First-principles data

We ran PET-OMAD-S (machine-learned potential) on orthorhombic Rb₂Cs₂Au₈AsP₃ [C222] and found that its energy of formation is -0.33 eV/atom.
We ran DFT (r2SCAN) on CdSnBi2 [I-42d] and found that its energy of formation is 0.05 eV/atom.
We ran DFT (r2SCAN) on monoclinic Hf₂ZrPdNiCuAl₃ [Pm] and found that its volume is 16.4 Å³/atom.
When the (110) monoclinic Lu₂Zr₂O₇ surface [C2/m] (5.4 Å thin film) is calculated with HISS, the calculated smallest direct gap is 5.576 eV.
When LaRuSn [C2/m] is calculated with PET-OMAD-S (machine-learned potential), the shear modulus (Hill average) is 41.06 GPa, the Young's modulus (Hill average) is 104.5 GPa, the Poisson's ratio (Hill average) is 0.273, the longitudinal speed of sound in a polycrystal is 3.924 km/s, the transverse speed of sound in a polycrystal is 2.194 km/s and the elastic Debye temperature is 254.7 K.
We ran DFT (r2SCAN) on a neutral vacant B site in tetragonal Ti₂Ir₆B [P4/mmm] (36 atoms/cell) and found that its density of states within about 0.4 eV of the Fermi level is 0.348 states/eV per atom.
When a neutral vacant Si site in trigonal Mg₆La₂Si₃ [P31m] (66 atoms per supercell, pure elements as reference) is calculated with DFT (r2SCAN), the defect formation energy is 2.06 eV.
We ran r²SCAN+D3(BJ) on a neutral vacant Zr site in tetragonal ZrVRh₆ [P4/mmm] (32 atoms per supercell, pure elements as reference) and found that its defect formation energy is 5.62 eV.